DFT results

According to GGA-PBEsol, MgLa3Ce3Sn (P-4m2) has a volume per atom of 28 A^3/atom.
According to HSE, INaO6Pb2 (P21/c, no. 14) has a unit-cell parameter a of 6.073 Å, a b lattice parameter of 5.690 Å and a c of 10.19 Å.
At the EAM (force field) level, Fe2Pt3Ni (P4/mmm) (remark: without LO-TO splitting) shows a highest Γ-point phonon frequency of 239 cm-1.
According to HSE, AgCu2Ni3Sn2 (P-4m2, no. 115) (remark: doubtful: it relaxed to a cell whose proportions differ from the given one's by over 8%) has a density of electronic states g(E) within roughly 0.4 eV on either side of the Fermi level of 0.344 states/eV per atom.
According to GGA-PBEsol, BiCl6Li2Rb(11-20) surface (R-3, no. 148) (film 6.6 angstroms in thickness) (remark: doubtful: the cells may differ in a second way, such as a distortion that only some of them made, so their differences needn't come from the stated change) has a CBM depth below vacuum of 3.5 eV.
At the r²SCAN level, Mn_Fe (site 2 of 5) in Co2Fe5Ni (R3m, no. 160) (1/20 substitution) shows a density of electronic states g(E) within roughly 0.4 eV on either side of the Fermi level of 0.645 states/eV per atom, a DOS spin polarization near EF of -55.58 %, a total magnetic moment per cell of 75.23 μ_B and a maximum atom-resolved spin moment of 3.587 μ_B.
At the r²SCAN level, the (101) surface of Ba2RhPdGa (P4/nmm) (8.5 Å film) shows a nearest-neighbor distance averaged over all atoms of 2.775 Å, a vertical distance between the film's topmost and bottommost nuclei of 7.235 Å and a min. internuclear distance of 2.400 Å.
At the r2SCAN+SOC level, O3Sr(010) surface (Aea2, no. 41) (film 12.9 angstroms in thickness) shows a valence band maximum below the vacuum level of 4.8 eV.
At the DFT-LDA level, an atomically thin sheet of AsP (P3m1, no. 156) (2L) shows an energy of cleavage of 0.3 J/m^2.
According to mBEEF, PdPt3Ti4 (Fmm2, no. 42) (remark: doubtful: it includes the strain energy of another functional's geometry) has a ΔHf of -1.0 eV per atom.
At the HSE level, MnFeNiGa (F-43m) shows a density of electronic states g(E) within roughly 0.4 eV on either side of the Fermi level of 0.814 states/eV per atom, a DOS spin polarization near EF of -68.72 % and a maximum atom-resolved spin moment of 3.998 μ_B.
At the GGA-PBEsol level, V_P⁰ (site 2 of 2) in Al5As4InP2 (P3m1, no. 156) (48-atom cell, μi = μi(pure element)) shows an E_f of 3.8 eV.